hydroxylated α-cristobalite SiO2(101) (4.9 OH/nm², single silanols), etch step (*O)3Ti(OH) + HCl(g) → (*O)3TiCl + H2O(g) (HCl replacing OH; Ti in place of the reacting Si atom), A_cell = 1.63 nm² | r²SCAN+rVV10 | highest occupied level of the slab (before the step, relative to vacuum) -8.31 eV | lowest unoccupied level of the slab (before the step, relative to vacuum) -3.31 eV | highest occupied level of the slab (after the step, with any gaseous product gone, relative to vacuum) -8.30 eV | lowest unoccupied level of the slab (after the step, with any gaseous product gone, relative to vacuum) -3.70 eV
bare buckled-dimer Si(100), p(2×2) cell, following hydrogen adsorption to 5.1 × 10¹⁴ cm⁻², 1.18 nm² slab cell | r²SCAN+rVV10 (remark: this method missed its lab check on level shifts) | highest occupied level of the slab (relative to vacuum) -5.16 eV | lowest unoccupied level of the slab (relative to vacuum) -4.13 eV